{"formula": "a-HfO2 on a-InGaZn4O7", "case": "In atom (bonded to 6 O at 2.12 to 2.25 Å; 4.1 Å from the defect's centre; 4.1 Å into the amorphous InGaZn4O7 from the interface) at a Zn vacancy with added H (charge -1; 1.4 Å into the amorphous InGaZn4O7 from the interface) in a stack", "xc": "PBEsol ΔSCF on HSE06 geometries", "remark": "atoms' shifts narrowly missed their lab check; one small model of the interface; includes a wider rearrangement of the stack; the passivant doesn't stay bonded at the defect", "EB − ⟨EB⟩ for In 3d (average taken inside the amorphous InGaZn4O7 without the defect) [eV]": -0.45, "In 3d binding energy shift due to initial-state effects, relative to the line averaged over the interior of the amorphous InGaZn4O7 before the defect is introduced [eV]": -0.52, "In 3d binding energy shift arising from final-state effects, relative to the average line inside the amorphous InGaZn4O7 in the absence of the defect [eV]": 0.07}
{"formula": "Si30C10O55H30 model of organosilicate glass (SiCOH) with a methyl-to-silicon ratio of 1:3", "case": "reaction Si-CH3 + CH3OH → Si-OCH3 + CH4 of one molecule with one Si-CH3 bond, min. found across such bonds", "xc": "r2SCAN on r2SCAN+rVV10 geometries", "remark": "the same calculation in r2SCAN+rVV10 missed its lab check on reaction energies; the glass is a bond-switching model", "energy change on reaction (starting from the free gas and the empty glass, by-product lost to the gas phase, negative if energetically favoured) [eV]": -1.34}
{"formula": "α-cristobalite SiO2(101) with 4.9 single silanols per nm²", "case": "Si atom (in C2H9N2Si; bonded to H and 2 N, and to O of the surface) of the adsorbed product of the step O-SiH(NMe2)2* + NH3 → O-SiH(NH2)(NMe2)* + HNMe2 (earlier: SiH(NMe2)3 binds at O-H and loses NMe2 as HNMe2), coverage 0.61 per nm²", "xc": "HSE06 ΔSCF on r2SCAN+rVV10 geometries", "remark": "not checked against measurements; the product may have lower forms", "shift in Si 2p3/2 binding energy relative to Si bonded to H and 3 N in SiH(NMe2)3 gas [eV]": 1.42}
{"formula": "indium gallium zinc oxide (InGaZnO4)", "case": "primary O recoil, layered Ga/Zn-ordered structure (b < a < c), 1 Ga + 3 In bonded neighbours, 182-atom box, T = 0 K, kick tilted about 3° from [-100], 28° off the nearest bond direction, miss distance 1.1 Å to the In atom 2.0 Å ahead", "xc": "r2SCAN molecular dynamics", "maximum kinetic energy of any atom other than the PKA at a recoil energy of 11.9 eV [eV]": 1.9, "maximum kinetic energy of any atom other than the PKA at a recoil energy of 14.3 eV [eV]": 2.3, "maximum kinetic energy of any atom other than the PKA at a recoil energy of 17.2 eV [eV]": 2.7, "maximum kinetic energy of any atom other than the PKA at a recoil energy of 24.8 eV [eV]": 7.8}
{"formula": "cubic cadmium telluride (CdTe)", "sg": "F-43m", "case": "Al_Cd at the perfect screw dislocation, Burgers vector 1/2⟨110⟩, line along ⟨110⟩, core structure: shuffle set, in the middle of a six-membered ring, one defect per 18.5 Å of line", "xc": "HSE06 on r2SCAN geometries", "remark": "the same calculation in r2SCAN missed its lab check in Si", "Eb to the dislocation (Eb > 0 attractive), EF − E_VBM = 0.12 eV [eV]": 0.09, "Eb to the dislocation (Eb > 0 attractive), EF − E_VBM = 1.41 eV [eV]": 0.09}
{"formula": "hydroxylated monoclinic HfO2(-111), with 2.3 terminal OH and 2.3 bridging OH per nm²", "case": "C atom (bonded to 3 H and C; one of 3 alike) of intact adsorbed dicobalt hexacarbonyl tert-butylacetylene, coverage 0.76 per nm²", "xc": "r2SCAN+rVV10", "C-H bond distance [Å]": 1.09, "bonded C–C distance [Å]": 1.54, "z − z(top heavy atom of the adsorbate-free surface) [Å]": 4.8}
{"formula": "non-crystalline In–Ga–Zn oxide with [In]:[Ga]:[Zn] = 3:1:1", "case": "O atom (bonded to 2 In, 1 Ga and 1 Zn; to 2 In and 1 Ga without the defect; 3.63 Å from the defect) at interstitial H (charge -1; as a hydroxyl; nearest metals Zn at 2.4 Å, Zn at 2.7 Å, In at 2.7 Å, In at 2.9 Å and In at 2.9 Å)", "xc": "r²SCAN", "remark": "such values missed their lab check; a learned potential made the glass; metals trap two of the electrons, and in HSE06 such forms are almost never as stable as charge +1; includes a lasting rearrangement of the glass", "¹⁷O C_Q [MHz]": 1.92, "ηQ": 0.59}
{"formula": "pristine AlN (10-10) facet", "case": "O atom (in C12H10Co2O6; bonded to C; 2.8 Å above the adsorbate-free surface's top heavy atom) of reacted dicobalt hexacarbonyl tert-butylacetylene (rearranged), at a coverage of 0.59/nm²", "xc": "r2SCAN ΔSCF on r2SCAN+rVV10 geometries", "remark": "its lab check passed, but had no case like this; other products may be lower; less sure, as electrons probably drifted into a level that the hole pulls down", "O 1s core-level binding energy (CLBE, from the surface's pre-adsorption vacuum level, aligned to one measured peak) [eV]": 538.25}
{"formula": "non-crystalline In–Ga–Zn oxide with [In]:[Ga]:[Zn] = 3:2:1", "case": "O atom (bonded to 3 In and 1 Ga; 2.80 Å from the defect) at an O vacancy holding one H (charge +1; as H on metal; the missing O was bonded to 2 In and 2 Ga; nearest metals Ga at 1.8 Å, Ga at 2.1 Å, In at 2.5 Å, In at 2.6 Å and In at 3.6 Å)", "xc": "r²SCAN", "remark": "such values missed their lab check; a learned potential made the glass; the sign means little, as η is near 1", "¹⁷O C_Q [MHz]": -1.62, "ηQ": 0.97}
{"formula": "OH-terminated α-Al2O3(0001) with 15.3 bridging OH nm⁻²", "case": "band of the bend of OH bonded to two Al (the highest in wavenumber of 3 such; 5 modes per cell) at the reacting site before the step Ru(dmbd)(CO)3 → Ru(dmbd)(CO)2* + CO (dmbd = 2,3-dimethylbutadiene), simulation cell of 1.4 nm²", "xc": "r2SCAN+rVV10", "remark": "not checked against measurements", "surface-normal component of the infrared intensity per cell [km/mol]": 37}
{"formula": "amorphous oxide of In and Ga in the atomic ratio 1:2", "case": "O atom (bonded to 1 In and 2 Ga at 1.85 to 2.16 Å), quenched, defect-free, sample ID 5", "xc": "r2SCAN with semicore states", "remark": "such values missed their lab check; a learned potential made the glass", "¹⁷O C_Q [MHz]": 5.55}
{"formula": "diamond(111) surface whose top C atoms each carry one H", "case": "ordered monolayer of the alkene C20H40 (C-H* + R-CH=CH2 → C-CH2CH2R*, R = octadecyl), 4.56 molecules/nm², 1 per cell", "xc": "rev-vdW-DF2", "remark": "this kind of calculation missed its lab check; such changes were mostly too negative", "work function change upon coating (vacuum level shift, no band bending) [eV]": -0.45}